CH3CH2CH2CH2* dissociation to CH3CH2CHCH2* + H* at the (111) surface of iridium
functional: harmonic transition-state theory on rev-vdW-DF2
remark: this method missed its lab check on barriers
log10 of the forward rate constant in s⁻¹ at 200 °C: 9.1
log10 of the forward rate constant in s⁻¹ at 300 °C: 9.8
log10 of the forward rate constant in s⁻¹ at 400 °C: 10.3
log10 of the reverse rate coefficient in s⁻¹ per surface site at 300 °C, for unit coverages of the reacting species: 6.9

the reaction CCC* → C2* + C* on Al/Rh-terminated RhAl(110)
functional: harmonic transition-state theory on r2SCAN+rVV10//rev-vdW-DF2
remark: the same calculation in rev-vdW-DF2 missed its lab check on barriers
log10 of the forward rate constant in s⁻¹ at 200 °C: -1.0
log10 of the forward rate constant in s⁻¹ at 300 °C: 1.5
log10 of the forward rate constant in s⁻¹ at 400 °C: 3.2
log10 of the reverse rate coefficient in s⁻¹ per surface site at 300 °C, for unit coverages of the reacting species: 0.5

reaction H2* + F* → HF* + H* on Si-terminated C54-TiSi2(111)
functional: harmonic transition-state theory on RPBE//rev-vdW-DF2
remark: DFT didn't follow the whole path
200 °C forward rate constant per site at unit coverages, log10(k/s⁻¹): -4.1
300 °C forward rate constant per site at unit coverages, log10(k/s⁻¹): -1.8
400 °C forward rate constant per site at unit coverages, log10(k/s⁻¹): -0.2
log10 of the reverse rate coefficient in s⁻¹ per surface site at 300 °C, for unit coverages of the reacting species: 7.9

cleavage of H from the cyclic adsorbate cyclo[C(C(C)(CH2))CCHC(CH3)(O)CHCH]*, leaving cyclo[C(C(C)(CH2))CCC(CH3)(O)CHCH]* and H*, on Ru(10-11)
functional: harmonic transition-state theory on r2SCAN+rVV10//rev-vdW-DF2
remark: the same calculation in rev-vdW-DF2 missed its lab check on barriers
log10 of the forward rate constant in s⁻¹ at 200 °C: 7.8
log10 of the forward rate constant in s⁻¹ at 300 °C: 8.8
log10 of the forward rate constant in s⁻¹ at 400 °C: 9.5
log10 of the reverse rate coefficient in s⁻¹ per surface site at 300 °C, for unit coverages of the reacting species: 6.4

decomposition of adsorbed PtO(acac) to adsorbed Pt(acac) and an adsorbed O atom on Pt(111), acac: acetylacetonate
functional: harmonic transition-state theory on r2SCAN+rVV10//rev-vdW-DF2
remark: the same calculation in rev-vdW-DF2 missed its lab check on barriers
log10 of the forward rate constant in s⁻¹ at 200 °C: 5.6
log10 of the forward rate constant in s⁻¹ at 300 °C: 7.1
log10 of the forward rate constant in s⁻¹ at 400 °C: 8.1
log10 of the reverse rate coefficient in s⁻¹ per surface site at 300 °C, for unit coverages of the reacting species: 5.9

elementary step AlBr3* + * → AlBr2* + Br* on Al3Ti(110) with Al termination
functional: harmonic transition-state theory on rev-vdW-DF2
remark: this method missed its lab check on barriers
log10 of the forward rate constant in s⁻¹ at 200 °C: 11.6
log10 of the forward rate constant in s⁻¹ at 300 °C: 11.7
log10 of the forward rate constant in s⁻¹ at 400 °C: 11.9
log10 of the reverse rate coefficient in s⁻¹ per surface site at 300 °C, for unit coverages of the reacting species: 11.9
log10 of the reaction probability per gas-surface collision at 300 °C: 0.0

elementary step NbF5(ads) + H(ads) → NbF4(ads) + HF(ads) on the Si-terminated (10-12) surface of NbSi2
functional: harmonic transition-state theory on r2SCAN+rVV10//rev-vdW-DF2
remark: the same calculation in rev-vdW-DF2 missed its lab check on barriers; the saddle is only one stage's, and another may be higher; the barrier may be too low, as DFT didn't follow the whole path; DFT didn't follow the whole path
200 °C forward rate constant per site at unit coverages, log10(k/s⁻¹): -7.8
300 °C forward rate constant per site at unit coverages, log10(k/s⁻¹): -4.0
400 °C forward rate constant per site at unit coverages, log10(k/s⁻¹): -1.3
log10 of the reverse rate coefficient in s⁻¹ per surface site at 300 °C, for unit coverages of the reacting species: 3.1

CH2C(C)O* dissociation to CHC(C)O* + H* at the (321) surface of molybdenum
functional: harmonic transition-state theory on r2SCAN+rVV10//rev-vdW-DF2
remark: the same calculation in rev-vdW-DF2 missed its lab check on barriers
log10 of the forward rate constant in s⁻¹ at 200 °C: 8.9
log10 of the forward rate constant in s⁻¹ at 300 °C: 9.6
log10 of the forward rate constant in s⁻¹ at 400 °C: 10.1
log10 of the reverse rate coefficient in s⁻¹ per surface site at 300 °C, for unit coverages of the reacting species: 3.7

CH3C_ad → CH3_ad + Cad step on the Si-terminated IrSi(011) slab (bulk cell with b < a < c)
functional: harmonic transition-state theory on optB88-vdW//rev-vdW-DF2
remark: the same calculation in rev-vdW-DF2 missed its lab check on barriers
log10 of the forward rate constant in s⁻¹ at 200 °C: -10.4
log10 of the forward rate constant in s⁻¹ at 300 °C: -6.4
log10 of the forward rate constant in s⁻¹ at 400 °C: -3.5
log10 of the reverse rate coefficient in s⁻¹ per surface site at 300 °C, for unit coverages of the reacting species: -1.5

CHOH(ads) → COH(ads) + H(ads) on Si-terminated PtSi(011) (axes b < a < c)
functional: harmonic transition-state theory on optB88-vdW//rev-vdW-DF2
remark: the same calculation in rev-vdW-DF2 missed its lab check on barriers
log10 of the forward rate constant in s⁻¹ at 200 °C: -2.5
log10 of the forward rate constant in s⁻¹ at 300 °C: 0.2
log10 of the forward rate constant in s⁻¹ at 400 °C: 2.1

CH3C* → CH3* + C* on Rh(211)
functional: harmonic transition-state theory on rev-vdW-DF2
remark: this method missed its lab check on barriers
log10 of the forward rate constant in s⁻¹ at 200 °C: 0.3
log10 of the forward rate constant in s⁻¹ at 300 °C: 2.6
log10 of the forward rate constant in s⁻¹ at 400 °C: 4.2
log10 of the reverse rate coefficient in s⁻¹ per surface site at 300 °C, for unit coverages of the reacting species: 2.0

dissociation step Mo(NH)(OH)(ad) → Mo(OH)(ad) + NH(ad) on β-Mo2N(001) with mixed Mo/N termination
functional: harmonic transition-state theory on optB88-vdW//rev-vdW-DF2
remark: the same calculation in rev-vdW-DF2 missed its lab check on barriers
log10 of the forward rate constant in s⁻¹ at 200 °C: -0.3
log10 of the forward rate constant in s⁻¹ at 300 °C: 2.3
log10 of the forward rate constant in s⁻¹ at 400 °C: 4.1
log10 of the reverse rate coefficient in s⁻¹ per surface site at 300 °C, for unit coverages of the reacting species: 7.2

reaction Zr(CH3)* → Zr* + CH3* on Si-terminated ZrSi2(021) (axes c < a < b)
functional: harmonic transition-state theory on r2SCAN+rVV10//rev-vdW-DF2
remark: the same calculation in rev-vdW-DF2 missed its lab check on barriers; an earlier saddle may be higher
log10 of the forward rate constant in s⁻¹ at 200 °C: 8.7
log10 of the forward rate constant in s⁻¹ at 300 °C: 9.1
log10 of the forward rate constant in s⁻¹ at 400 °C: 9.4
log10 of the reverse rate coefficient in s⁻¹ per surface site at 300 °C, for unit coverages of the reacting species: 6.6

the reaction AlH(CH3)2* → Al(CH3)2* + H* on Al/Ni-terminated NiAl(110) precovered with 8.5 CO per nm², 0.94 nm² cell
functional: harmonic transition-state theory on optB88-vdW//rev-vdW-DF2
remark: the same calculation in rev-vdW-DF2 missed its lab check on clean surfaces' barriers
log10 of the forward rate constant in s⁻¹ at 200 °C: 9.6
log10 of the forward rate constant in s⁻¹ at 300 °C: 10.1
log10 of the forward rate constant in s⁻¹ at 400 °C: 10.4

elementary step CH3C(N)NC(CH2)CH2O* + O* → CH3C(N)NC(CH2)CHO* + OH* on Cu(111)
functional: harmonic transition-state theory on rev-vdW-DF2
remark: this method missed its lab check on barriers
200 °C forward rate constant per site at unit coverages, log10(k/s⁻¹): 2.9
300 °C forward rate constant per site at unit coverages, log10(k/s⁻¹): 4.7
400 °C forward rate constant per site at unit coverages, log10(k/s⁻¹): 6.0
log10 of the reverse rate coefficient in s⁻¹ per surface site at 300 °C, for unit coverages of the reacting species: 2.3

SiH2I2_ad → SiHI2_ad + H_ad on δ-Ni2Si (100) (Ni-terminated, axes b < a < c)
functional: harmonic transition-state theory on rev-vdW-DF2
remark: this method missed its lab check on barriers; an adsorbate has partly split; it probably has a faster way to split
log10 of the forward rate constant in s⁻¹ at 200 °C: 11.4
log10 of the forward rate constant in s⁻¹ at 300 °C: 11.6
log10 of the forward rate constant in s⁻¹ at 400 °C: 11.8